Calculated properties

GaP (F-43m), Zr on Ga's site at the intrinsic stacking fault on (111), charge +1, relative to its site in the bulk on the polar fault's lower-energy side; HSE06 on r2SCAN geometries (VASP) (remark: not checked against measurements; uncertain by about 0.005 eV from the potential step across the fault); site energy (0.4 Å from the fault's middle towards the cation face, in hexagonal stacking): -0.138 eV; site energy (2.8 Å from the fault's middle towards the anion face, in hexagonal stacking): -0.073 eV
cubic Si (Fd-3m), Bi substituting for Si at an intrinsic stacking fault (ISF) on (111), defect charge 0, associated carrier present (high-doping regime), vs. its site in the bulk; r2SCAN (VASP) (remark: not checked against measurements); site energy (0.4 Å from the fault's middle, in hexagonal stacking): -0.114 eV; site energy (2.8 Å from the fault's middle, in hexagonal stacking): -0.026 eV; site energy (3.6 Å from the fault's middle, in cubic stacking): -0.041 eV; site energy (5.9 Å from the fault's middle, in cubic stacking): 0.023 eV; site energy (9.8 Å from the fault's middle, in cubic stacking): -0.002 eV
SiC (P63mc), Se on Si's site at the single Shockley stacking fault (3,1) on (0001), 4H polytype, Zhdanov numbers counted towards the Si face, charge 0, relative to its cubic site in the bulk; r2SCAN (VASP) (remark: not checked against measurements; a lower structure may be missing); site energy (0.9 Å from the fault's middle towards the anion face, in cubic stacking): 0.136 eV; site energy (1.6 Å from the fault's middle towards the cation face, in hexagonal stacking): 0.152 eV; site energy (3.5 Å from the fault's middle towards the anion face, in cubic stacking): -0.007 eV; site energy (4.1 Å from the fault's middle towards the cation face, in hexagonal stacking): -0.070 eV; site energy (14.2 Å from the fault's middle towards the cation face, in hexagonal stacking): 0.274 eV
Ge (Fd-3m), B on Ge's site at the coherent twin boundary on (111), charge 0, with its carrier, as in a heavily doped crystal, relative to its site in the bulk; HSE06 on r2SCAN geometries (VASP) (remark: not checked against measurements; the cell has little or no gap); site energy (1.2 Å from the fault's middle, in hexagonal stacking): 0.052 eV; site energy (2.1 Å from the fault's middle, in cubic stacking): 0.008 eV; site energy (4.5 Å from the fault's middle, in cubic stacking): -0.002 eV